First-principles data

InGa2Al3As6 (space group Pmm2), Si substituting for In, 1 in 4 | HSE06 | calculated maximum gap around the Fermi energy: 1.588 eV | calculated gap between the highest occupied and lowest unoccupied levels: 0.000 eV
Mg2Sn2GeO8 (space group C2/m) | r2SCAN+D3(BJ)-ATM | calculated maximum gap around the Fermi energy: 2.980 eV | calculated gap between the highest occupied and lowest unoccupied levels: 2.980 eV